{"compound": "a-SiO2 (4.1 OH/nm²)", "system": "reaction O-H* + Hf(MeCp)2Me2 → O-Hf(MeCp)2Me* + CH4 (Hf(MeCp)2Me2 = dimethylbis(methylcyclopentadienyl)hafnium) at a full inhibitor layer of bis(dimethylamino)dimethylsilane (bound by SiMe2(NMe2)2 + H* → SiC4H12N* + C2H7N; 2.1 per nm²), less one molecule per cell,, 1.45 nm² supercell", "method": "optB88-vdW//r2SCAN+rVV10", "remark": "not checked against measurements; one patch of a glass that a learned potential made; the reference layer relaxed to a lower form; the slab has a lower form", "ΔE‡ relative to the separated reactants [eV]": -0.33, "ΔE‡ (from the adsorbed state) [eV]": 0.90, "ΔETS = ETS(with inhibitor) − ETS(without inhibitor), best site on each surface [eV]": 0.45, "ΔE, separated reactants → adsorbed products [eV]": -2.35, "energy of the separated products relative to the separated reactants [eV]": -2.37}
{"compound": "β-Si3N4(0001) with 6.0 OH and 6.0 NH per nm²", "system": "reaction O-[C3H9Si]* + MoO2Cl2 → O-MoOCl2(O[C3H9Si])* at a full inhibitor layer of (dimethylamino)trimethylsilane (bound by SiMe3(NMe2) + H* → SiC3H9* + C2H7N; 2.0 per nm²), less one molecule per cell,, 1.50 nm² cell", "method": "r2SCAN+rVV10", "remark": "not checked against measurements; an unconfirmed saddle; the slab has a lower form", "ΔE‡ relative to the separated reactants [eV]": 1.70, "ΔE‡ (from the adsorbed state) [eV]": 2.46}
{"compound": "Mo (110), bare", "system": "reaction MoO2(acac)2 → C10H13MoO6* + H* (by C-H scission; MoO2(acac)2 = bis(acetylacetonato)dioxomolybdenum), 1.54 nm² supercell", "method": "rev-vdW-DF2//r2SCAN+rVV10", "remark": "r2SCAN+rVV10 missed its lab check on barriers; other bonds change too", "ΔE‡ relative to the separated reactants [eV]": -5.83, "largest barrier from a minimum on the path itself [eV]": 0.19}
{"compound": "Ru (0001), bare", "system": "reaction Ru(dmpd)2 → C14H21Ru* + H* (by C-H scission; Ru(dmpd)2 = bis(2,4-dimethylpentadienyl)ruthenium) at a full inhibitor layer of acetylacetone (enol) (bound by Hacac → C5H7O2* + ½ H2; 2.5 per nm²), 1.57 nm² supercell", "method": "optB88-vdW//r2SCAN+rVV10", "remark": "not checked against measurements; an unconfirmed saddle; the inhibitors move aside, over an unknown barrier", "ΔE‡ relative to the separated reactants [eV]": 0.30, "ΔE‡ (from the adsorbed state) [eV]": 1.31, "ΔETS = ETS(with inhibitor) − ETS(without inhibitor), best site on each surface [eV]": 2.91}
{"compound": "OSG (SiCOH) with one methyl group per three Si atoms (modeled as Si30C10O55H30)", "system": "reaction Si-O + HCl → Si-Cl + H-O of one molecule with one Si-O bond, representative scissile bond of 1.62 Å, attacked Si center 4-fold coordinated by O, departing O 2-fold by Si with a bond angle of 132°", "method": "r2SCAN+rVV10", "remark": "barely checked against measurements; the glass is a bond-switching model; probably about 0.2 eV too low, to judge by coupled cluster on molecules; the highest of 2 saddles", "energy of the activated complex relative to the free gas and the bare glass [eV]": 1.44, "barrier to reaction from the molecule's energetically most favourable state beside the bond [eV]": 1.79}
{"compound": "bare W(110)", "system": "reaction [O]* + MoCl5 → Cl* + [O]MoCl4 at a full inhibitor layer of butanoic acid (bound by nPrCOOH → C4H7O* + O* + ½ H2; 4.0 per nm²), 1.48 nm² cell", "method": "rev-vdW-DF2//r2SCAN+rVV10", "remark": "not checked against measurements; an unconfirmed saddle", "ΔE‡ relative to the separated reactants [eV]": -1.01, "ΔE‡ (from the adsorbed state) [eV]": 0.11}
{"compound": "model of the native oxide film on cobalt, wurtzite CoO(0001) with bridging OH at a surface density of 5.7 nm⁻²", "system": "reaction [C2H3O2]* + Ru(EtCp)2 → EtCp* + [C2H3O2]Ru(EtCp)* (Ru(EtCp)2 = bis(ethylcyclopentadienyl)ruthenium) at a full inhibitor layer of acetic acid (bound by AcOH + OH* → C2H3O2* + H2O; 5.7 per nm²), less one molecule per cell,, 1.40 nm² supercell", "method": "r2SCAN+rVV10", "remark": "not checked against measurements; from a constrained structure, not a true saddle", "ΔE‡ relative to the separated reactants [eV]": 3.66, "ΔE‡ (from the adsorbed state) [eV]": 4.50}
{"compound": "a-Al2O3 (7.2 OH/nm²)", "system": "reaction [CHO2]* + MoO2Cl2 → Cl* + [CHO2]MoO2Cl* at a full inhibitor layer of HCOOH (bound by HCOOH + OH* → CHO2* + H2O; 4.5 per nm²), less one molecule per cell,, 1.11 nm² supercell", "method": "rev-vdW-DF2//r2SCAN+rVV10", "remark": "not checked against measurements; one patch of a glass that a learned potential made; other bonds change too; the slab has a lower form", "ΔE‡ relative to the separated reactants [eV]": 0.19, "ΔE‡ (from the adsorbed state) [eV]": 0.93, "ΔE, separated reactants → adsorbed products [eV]": -0.26}
{"compound": "amorphous CaMgSi2O6", "system": "reaction Ca-O + H2O → Ca-OH + H-O of one molecule with one Ca-O bond, at one 2.27 Å bond picked as typical, with the attacked Ca bonded to 6 O, and the leaving O to 1 Si and 2 Ca at angles of 117° and 135° to the bond", "method": "rev-vdW-DF2 on r2SCAN+rVV10 geometries", "remark": "barely checked against measurements; a learned potential made the glass; other bonds change too; probably about 0.2 eV too low, to judge by coupled cluster on molecules; the search is unsure in glasses with a metal; the attacked bond doesn't fully break", "energy of the activated complex relative to the free gas and the bare glass [eV]": 1.42}
{"compound": "a-HfO2 (6.7 OH/nm²)", "system": "reaction O-H* + Ru(EtCp)2 → O-Ru(EtCp)* + EtCpH (Ru(EtCp)2 = bis(ethylcyclopentadienyl)ruthenium) at a full inhibitor layer of bis(dimethylamino)dimethylsilane (bound by SiMe2(NMe2)2 + H* → SiC4H12N* + C2H7N; 1.7 per nm²), 1.19 nm² supercell", "method": "HSE06-D3(BJ)//r2SCAN+rVV10", "remark": "not checked against measurements; a surface atom is drawn up, over an unknown barrier; an unconfirmed saddle; one patch of a glass that a learned potential made", "ΔE‡ relative to the separated reactants [eV]": 3.18, "ΔE‡ (from the adsorbed state) [eV]": 4.08, "ΔETS = ETS(with inhibitor) − ETS(without inhibitor), best site on each surface [eV]": 2.45}
{"compound": "bare TiN(100)", "system": "reaction [C4H12NSi]* + Mo(NtBu)2(NMe2)2 → NMe2* + [C4H12NSi]Mo(NtBu)2(NMe2)* (Mo(NtBu)2(NMe2)2 = bis(tert-butylimido)bis(dimethylamido)molybdenum) at a full inhibitor layer of bis(dimethylamino)dimethylsilane (bound by SiMe2(NMe2)2 → SiC4H12N* + C2H6N*; 1.1 per nm²), 1.78 nm² cell", "method": "rev-vdW-DF2//r2SCAN+rVV10", "remark": "not checked against measurements; its electronic state is in doubt", "ΔE‡ relative to the separated reactants [eV]": 2.20, "ΔE‡ (from the adsorbed state) [eV]": 2.91}
{"compound": "phosphosilicate glass (PSG) with P:Si = 1:8 (Si32P4O74 model)", "system": "reaction Si-O + H2O → Si-OH + H-O of one molecule with one Si-O bond, representative scissile bond of 1.62 Å, attacked Si center 4-fold coordinated by O, departing O 2-fold by Si with a bond angle of 137°", "method": "r2SCAN on r2SCAN+rVV10 geometries", "remark": "barely checked against measurements; the glass is a bond-switching model; probably about 0.2 eV too low, to judge by coupled cluster on molecules; includes a lasting rearrangement of the glass", "energy of the activated complex relative to the free gas and the bare glass [eV]": 1.59}
{"compound": "H-free amorphous silicon oxycarbide with 9 at.% C (Si42C10O64 model)", "system": "reaction Si-C + HF → Si-F + H-C of one molecule with one Si-C bond, local environment of one typical 1.89 Å bond: 2 O and 2 C around the attacked Si, 4 Si around the leaving C, whose remaining bonds make 82°, 112° and 120° with that bond", "method": "r2SCAN+rVV10", "remark": "barely checked against measurements; the glass is a bond-switching model; probably about 0.2 eV too low, to judge by coupled cluster on molecules", "energy of the activated complex relative to the free gas and the bare glass [eV]": 1.87, "barrier to reaction from the molecule's energetically most favourable state beside the bond [eV]": 2.21}
{"compound": "OSG (SiCOH) with one methyl group per Si atom (modeled as Si22C22O33H66)", "system": "reaction Si-CH3 + H2 → Si-H + CH4 of one molecule with one Si-CH3 bond, attack on Si bonded to 3 O and 1 C, cleaving one 1.85 Å bond to C that carries 3 H and 1 Si, at 110°, 110° and 113° to that bond, site chosen for low product energy", "method": "r2SCAN on r2SCAN+rVV10 geometries", "remark": "barely checked against measurements; the glass is a bond-switching model; other bonds change too; probably about 0.2 eV too low, to judge by coupled cluster on molecules", "energy of the activated complex relative to the free gas and the bare glass [eV]": 3.16, "barrier to reaction from the molecule's energetically most favourable state beside the bond [eV]": 3.04}
{"compound": "amorphous SiO_x network with stoichiometry x = 1.5 (represented by Si44O66)", "system": "reaction Si-O + HF → Si-F + H-O of one molecule with one Si-O bond, averaged over 3 representative bonds", "method": "r2SCAN on r2SCAN+rVV10 geometries", "remark": "barely checked against measurements; the glass is a bond-switching model; probably about 0.2 eV too low, to judge by coupled cluster on molecules", "energy of the activated complex relative to the free gas and the bare glass [eV]": 1.16, "barrier to reaction from the molecule's energetically most favourable state beside the bond [eV]": 1.52}
{"compound": "clean Si(001)-(2×1) with rebonded SB steps", "system": "reaction Ge2H6(g) → Ge2H5* + H* (dissociative adsorption) at two neighbouring rebonded atoms at a step's foot (bare Si and bare Si), 4.73 nm² surface cell", "method": "RPBE//r2SCAN+rVV10", "remark": "r2SCAN+rVV10 missed its lab check on barriers; the steps were kept buckled, though a level form with spins is lower in some methods", "ΔETS with reactants at infinite separation as reference [eV]": 0.26}
{"compound": "organosilicate glass (SiCOH) with CH3/Si = 2/3 (Si27C18O45H54 model)", "system": "reaction Si-O + H2O → Si-OH + H-O of one molecule with one Si-O bond, single 1.63 Å bond picked for low TS energy, attacked Si 4-fold coordinated by O, leaving O 2-fold coordinated by Si, bond angle at that O 126°", "method": "r2SCAN on r2SCAN+rVV10 geometries", "remark": "barely checked against measurements; the glass is a bond-switching model; probably about 0.2 eV too low, to judge by coupled cluster on molecules", "energy of the activated complex relative to the free gas and the bare glass [eV]": 1.02, "barrier to reaction from the molecule's energetically most favourable state beside the bond [eV]": 1.34}
{"compound": "a-Ta2O5 (4.7 OH/nm²)", "system": "reaction [C4H12NSi]* + Ru(tmm)(CO)3 → [C4H12NSi]Ru(tmm)(CO)2* + CO (Ru(tmm)(CO)3 = tricarbonyl(trimethylenemethane)ruthenium) at a full inhibitor layer of bis(dimethylamino)dimethylsilane (bound by SiMe2(NMe2)2 + H* → SiC4H12N* + C2H7N; 3.1 per nm²), 1.27 nm² supercell", "method": "HSE06-D3(BJ)//r2SCAN+rVV10", "remark": "not checked against measurements; an unconfirmed saddle; one patch of a glass that a learned potential made; the slab has a lower form", "ΔE‡ relative to the separated reactants [eV]": 1.49, "ΔE‡ (from the adsorbed state) [eV]": 1.93}
{"compound": "amorphous SiO2 with one OH group per six Si atoms (Si36O75H6 model)", "system": "reaction Si-O + H2 → Si-H + H-O of one molecule with one Si-O bond, single 1.64 Å bond picked for low TS energy, attacked Si 4-fold coordinated by O, leaving O 2-fold coordinated by Si, bond angle at that O 120°", "method": "r2SCAN on r2SCAN+rVV10 geometries", "remark": "barely checked against measurements; the glass is a bond-switching model; probably about 0.2 eV too low, to judge by coupled cluster on molecules", "energy of the activated complex relative to the free gas and the bare glass [eV]": 2.22, "barrier to reaction from the molecule's energetically most favourable state beside the bond [eV]": 2.26}